Simulation summary

Calculations on zinc-blende AlP [#216] (+2.4% uniaxial strain along [111]) with PBEsol yield an energy relative to the unstrained cell of 5.245 meV/atom and a uniaxial stress, positive in tension of 3.481 GPa. With Stillinger-Weber (force field), we obtain for ordered Cd<sub>0.5</sub>Zn<sub>0.5</sub>Se [#160] (+1% biaxial strain in the (0001) plane) an energy relative to the unstrained cell of 1.994 meV/atom and a mean in-plane stress, positive in tension of 1.268 GPa. With PBEsol, we obtain for ordered Ge<sub>0.5</sub>Si<sub>0.5</sub>C [#115] (+1.2% biaxial strain in the (001) plane) an energy relative to the unstrained cell of 3.786 meV/atom and a mean in-plane stress, positive in tension of 4.558 GPa. With optB86b-vdW, we obtain for Ti<sub>2</sub>CSi MAX phase (+1.5% biaxial strain in the (0001) plane) an energy relative to the unstrained cell of 5.567 meV/atom and a mean in-plane stress, positive in tension of 4.598 GPa. With r2SCAN, we obtain for PdNaCsH<sub>2</sub> [#107] (+0.75% biaxial strain in the (001) plane) an energy relative to the unstrained cell of 0.296 meV/atom and a mean in-plane stress, positive in tension of 0.279 GPa. With PBEsol, we obtain for Cu<sub>2</sub>SrSiS<sub>4</sub> [#121] (+3.6% biaxial strain in the (001) plane) an energy relative to the unstrained cell of 12.88 meV/atom and a mean in-plane stress, positive in tension of 3.204 GPa. With PBEsol, we obtain for Ag2Al2SSe3 [C2] (+3.6% uniaxial strain along [100]) an energy relative to the unstrained cell of 4.239 meV/atom and a uniaxial stress, positive in tension of 1.697 GPa. Calculations on Si3Ge7 [R3m] (+1% biaxial strain in the (0001) plane) with PET-OMat-S (machine-learned potential) yield an energy relative to the unstrained cell of 2.275 meV/atom and a mean in-plane stress, positive in tension of 1.567 GPa.